{"formula": "IrPd2Al4", "sg": "Cmmm", "xc": "r2SCAN meta-GGA", "minimum iridium–aluminum bond distance d_min [angstrom]": 2.58, "minimum palladium–aluminum bond distance d_min [angstrom]": 2.58}
{"formula": "As2O2Sr2Zn3", "sg": "I4/mmm", "xc": "r2SCAN shifted to the HSE06 gap", "ordinary refractive index at 589 nm": 3.12, "index of refraction for c-polarized light (589 nm)": 3.14}
{"formula": "CuMg3Rh2", "sg": "P4/mmm", "xc": "r2SCAN meta-GGA", "PDOS(EF) of rhodium 4d orbitals per eV per atom of Rh": 0.39, "PDOS(EF) of copper 3d orbitals per eV per atom of Cu": 0.042}
{"formula": "Ga2Mg3Y", "sg": "Immm", "xc": "r2SCAN meta-GGA", "imaginary part of the interband dielectric function at 0.5 eV": 55, "imaginary part of the interband dielectric function at 0.75 eV": 40, "imaginary part of the interband dielectric function at 1 eV": 34, "imaginary part of the interband dielectric function at 1.25 eV": 33, "imaginary part of the interband dielectric function at 1.5 eV": 38, "imaginary part of the interband dielectric function at 2 eV": 28}
{"formula": "NbSnV", "sg": "I4mm", "xc": "r2SCAN meta-GGA", "calculated energy band gap [eV]": 0.00}
{"formula": "ordered YIr2Sn0.5Ge1.5", "sg": "P-4m2", "case": "Ir-193 Mossbauer data", "xc": "r2SCAN meta-GGA", "mean IS (vs. metallic Ir) [mm/s]": 0.05}
{"formula": "Ca4ScSe5", "sg": "I4/mmm", "xc": "r2SCAN+rVV10", "number of 3d electrons per scandium atom in filled states": 1.8, "centre of gravity of the occupied Sc 3d states with respect to the Fermi energy [eV]": -2.98, "number of 4p electrons per selenium atom in filled states": 5.3, "centre of gravity of the occupied Se 4p states with respect to the Fermi energy [eV]": -4.29}
{"formula": "Br6Cl2Ga2Ge", "sg": "P-3", "xc": "r2SCAN+rVV10", "atomic volume [Å3/atom]": 32.3}
{"formula": "AlPtRhZn", "sg": "P4mm", "xc": "r2SCAN meta-GGA", "hyperbolic bandwidth [eV]": 0.00, "average interband dielectric loss factor ε″ over the 800–2500 nm band": 33}
{"formula": "Cu2SrY", "sg": "P4/mmm", "xc": "r2SCAN meta-GGA", "PDOS(EF) of strontium 4d orbitals per eV per atom of Sr": 1.14, "PDOS(EF) of yttrium 4d orbitals per eV per atom of Y": 1.13, "PDOS(EF) of copper 3d orbitals per eV per atom of Cu": 0.11}
{"formula": "Mg12Ga6Sn", "sg": "R-3", "xc": "r2SCAN meta-GGA", "number of 5p electrons per tin atom in filled states": 4.1, "centre of gravity of the occupied Sn 5p states with respect to the Fermi energy [eV]": -2.95}
{"formula": "ordered Rb0.5K0.5CaAs", "sg": "P4mm", "xc": "HSE06 hybrid DFT", "calculated energy band gap [eV]": 2.07}
{"formula": "F9LiRb3V2", "sg": "C2/m", "xc": "HSE06 hybrid DFT", "calculated energy band gap [eV]": 0.00}
{"formula": "In3Pt2Y2", "sg": "C2/m", "xc": "r2SCAN meta-GGA", "imaginary part of the interband dielectric function at 3 eV": 9.9, "imaginary part of the interband dielectric function at 5 eV": 7.5}
{"formula": "B5Ca4H5O20Si3", "sg": "P1", "xc": "r2SCAN meta-GGA", "atomic volume [Å3/atom]": 9.3}
{"formula": "CRu6Zr2", "sg": "Fm-3m", "xc": "r2SCAN meta-GGA", "minimum ruthenium–carbon bond distance d_min [angstrom]": 2.05, "minimum zirconium–ruthenium bond distance d_min [angstrom]": 2.82}